{"compound": "rhombohedral Bi₃SbSe₂Te₄", "space_group": "#160", "system": "uniaxial strain ε = +0.75% along [11̄00]", "method": "PET-OMat-S+D3(BJ) (machine-learned potential)", "V/N [Å^3/atom]": 31.6}
{"compound": "Zr3BN", "space_group": "R32", "method": "r²SCAN", "V/N [Å^3/atom]": 15.5}